Calculations on O at the Σ11 [1-10] symmetric tilt grain boundary with (332) boundary plane in fcc Cu (with 0.83 solute atoms per square nanometre) with PBEsol (remark: the same calculation in r2SCAN missed its lab check) yield a lowest segregation energy E_seg,min with respect to the most stable solute site in bulk Cu (negative if bound) of -1.06 eV.